{"compound": "Y2Bi2Ni2ThO4", "space_group": "I4/mmm", "system": "(001) surface", "method": "PET-MAD", "MLIP molecular adsorption energy of CO2 (MLIP-relaxed structures) [eV]": -0.24}